DFT results

With ωB97M-V/SMD//B3LYP-D4, we obtain for the oxidation of the Si–Ge bond in the SiGe cluster model Si(OH)$_2$F-GeH$_3$ by H$_2$O$_2$ in aqueous solution (stepwise oxidation mechanism, 3 additional explicit waters, etchant concentration 1 mol/L) (remark: this method missed its lab check) an electronic energy of the entrance-channel complex relative to the separated-reactant asymptote of -43.6 kJ/mol, an electronic energy of the first saddle point (Si–O bond making with H transfer) relative to the separated-reactant asymptote of -9.7 kJ/mol, an E$_{elec}$ rel. to isolated reactants (INT, adduct) of -12.9 kJ/mol, an electronic energy of transition state 2 with respect to the isolated reactants, Ge-O formation, Si-Ge cleavage, O-O cleavage and H transfer of 25.1 kJ/mol and an electronic energy of the exit-channel complex relative to the separated-reactant asymptote of -520.8 kJ/mol.

Calculations on H$_3$O⁺-mediated Ge–Si bond hydrolysis in GeH$_3$–SiH$_3$ (SiGe cluster model) in aqueous solution (microsolvated by 3 additional H2O, c(etchant) = 1 mol/L, direct path without an adduct) with ωB97M-V/SMD//B3LYP-D4 (remark: this method missed its lab check) yield an electronic energy of the entrance-channel complex relative to the separated-reactant asymptote of -20.0 kJ/mol, an electronic energy of the transition state relative to the separated reactants, Ge-O forms, Ge-Si breaks and 2 H transfers of 155.5 kJ/mol and an electronic energy of the exit-channel complex relative to the separated-reactant asymptote of -20.1 kJ/mol.

With ωB97M-V/SMD//B3LYP-D4, we obtain for Si-Br bond cleavage in Si(SiH$_3$)$_3$-Br (cluster model of halogen-etched Si) by aqueous HF$_2$⁻ (cluster-continuum, 1 added explicit waters, etchant at 1 M, addition–elimination via an adduct) (remark: this method missed its lab check; with so few waters the separated reactants lie too high, so the etchant seems too reactive) an electronic energy of the entrance-channel complex relative to the separated-reactant asymptote of -24.5 kJ/mol, an E$_{elec}$ rel. to isolated reactants (INT, adduct) of -72.3 kJ/mol and an electronic energy of the exit-channel complex relative to the separated-reactant asymptote of -96.0 kJ/mol.

With ωB97M-V/SMD//B3LYP-D4, we obtain for H$_2$O$_2$/HCl-mediated oxidation of the Ge-Ge bond of GeH(GeH$_3$)$_2$-GeH$_3$ (cluster model for Ge) in water (extra explicit H2O: 3, etchant: 1 M and preassociated, oxidation: single-step) (remark: this method missed its lab check) an electronic energy of the entrance-channel complex relative to the separated-reactant asymptote of -25.2 kJ/mol and an electronic energy of the exit-channel complex relative to the separated-reactant asymptote of -391.4 kJ/mol.

With ωB97M-V/SMD//B3LYP-D4, we obtain for aqueous OH⁻ etching of the Ge-O bond of GeH$_3$-OH (3 extra explicit H2O, [etchant] = 1 M, associative pathway) (remark: this method missed its lab check) an electronic energy of the entrance-channel complex relative to the separated-reactant asymptote of -40.1 kJ/mol, an electronic energy of the first saddle point (Ge–O bond making with H transfer) relative to the separated-reactant asymptote of -9.4 kJ/mol, an E$_{elec}$ rel. to isolated reactants (INT, adduct) of -33.1 kJ/mol, a relative electronic energy of transition state 2 (Ge-O scission and H transfer, separated reactants as zero) of -11.6 kJ/mol and an electronic energy of the exit-channel complex relative to the separated-reactant asymptote of -40.0 kJ/mol.

With ωB97M-V/SMD//B3LYP-D4, we obtain for the H$_2$O$_2$-mediated cleavage of the Si-N bond of the silicon nitride cluster model Si(OH)$_3$-N(SiH$_3$)$_2$ in water, the O-O bond of H$_2$O$_2$ staying intact (3 extra explicit H2O, [etchant] = 1 M, associative pathway) (remark: this method missed its lab check) an electronic energy of the entrance-channel complex relative to the separated-reactant asymptote of -47.1 kJ/mol, an electronic energy of the first saddle point (Si–O bond making with H transfer) relative to the separated-reactant asymptote of 13.1 kJ/mol, an electronic energy of INT1 (adduct) relative to the isolated reactants of 12.8 kJ/mol, an electronic energy ΔE of the second TS (transfer of H) measured from the separated reactants of 33.1 kJ/mol, a ΔE$_{elec}$ of INT2 (adduct) vs. separated reactants of -22.5 kJ/mol and an electronic energy of TS3 (Si-N bond cleavage) relative to the separated reactants of -14.0 kJ/mol.

Calculations on the aqueous cleavage of the Si-C bond of SiF3-CH2SiH3 (a cluster model of SiC or SiCO) by OH⁻ with N(CH3)4⁺ (associative reaction path, 1 M etchant as a preformed complex, 3 added explicit waters) with ωB97M-V/SMD//B3LYP-D4 (remark: this method missed its lab check) yield an electronic energy of the entrance-channel complex relative to the separated-reactant asymptote of -27.5 kJ/mol, an E$_{elec}$ rel. to isolated reactants (INT, adduct) of -135.3 kJ/mol, an electronic energy of the second transition state relative to the separated reactants (Si-O forms, Si-C breaks and H transfer) of 8.4 kJ/mol and an electronic energy of the exit-channel complex relative to the separated-reactant asymptote of -219.9 kJ/mol.

With ωB97M-V/SMD//B3LYP-D4, we obtain for H$_3$PO$_4$-assisted hydrolysis of the Si-O bond of Si(C$_6$H$_5$)(OH)$_2$-OSiH$_3$ in water (cluster model of a low-k film or silane monolayer) (3 extra explicit H2O, [etchant] = 1 M, associative pathway) (remark: this method missed its lab check) an electronic energy of the entrance-channel complex relative to the separated-reactant asymptote of -52.6 kJ/mol, an electronic energy of the first saddle point (Si–O bond formation) measured from the separated reactants of 5.2 kJ/mol, an electronic energy of INT1 (adduct) relative to the isolated reactants of -7.8 kJ/mol, an electronic energy change from the isolated reactants to transition state 2 (2 transfers of hydrogen) of 16.3 kJ/mol, a ΔE$_{elec}$ of INT2 (adduct) vs. separated reactants of 10.0 kJ/mol and an electronic energy of TS3 (Si–O bond cleavage and H transfer) relative to separated reactants of 17.0 kJ/mol.